When an O atom (bonded to 1 In, 1 Ga and 1 Zn; to 2 In, 1 Ga and 1 Zn without the defect; 1.90 Å from the defect) at interstitial H (charge -1; as a hydroxyl; nearest metals Ga at 2.3 Å, In at 2.6 Å, Zn at 3.0 Å, Ga at 3.1 Å and In at 3.1 Å) in low-density a-InGaZnO$_{4}$ (ρ = 4.75 g/cm³) is calculated with DFT (r2SCAN) (remark: not checked against measurements; a learned potential made the glass; metals trap two of the electrons, and in HSE06 such forms are almost never as stable as charge +1; without the cell's charged background, about 0.2 eV higher per unit of positive charge; with the core hole its sign may differ), the initial-state ΔBE(O 1s) vs. the O mean in the defect-free film is -0.15 eV and the defect-induced initial-state shift in the O 1s binding energy of the same atom is -0.59 eV.